When Ni(i) in zinc blende Ge0.5Si0.5 is calculated with DD-RSH-CAM, the Ni–Si nearest-neighbour bond length for charge +1 is 2.35 Å and the Ni–Si nearest-neighbour bond length for charge 0 is 2.29 Å.

We ran HSE06 on Ni(i) in FeSi-type ruthenium monosilicide (remark: this charge state isn't settled) and found that its Ni–Si nearest-neighbour bond length for charge +1 is 2.03 Å.